When SrCaAl2O5 in Cm is calculated with r²SCAN+rVV10 (remark: doubtful: it includes the strain energy of another functional's geometry), the energy of mixing ΔE_mix (reference states: Ca2Al2O5 and Sr2Al2O5, both in space group Ima2) is 14.78 meV/atom.